Simulation summary

According to r²SCAN, Mo3Cr (Immm) (-1% (001) biaxial strain) (remark: without LO-TO splitting) has a highest optical phonon frequency at Γ of 283 cm⁻¹.
At the PBEsol level, Ga3Al3P4As2 (P3m1) (remark: without LO-TO splitting) shows a highest optical phonon frequency at Γ of 457 cm⁻¹.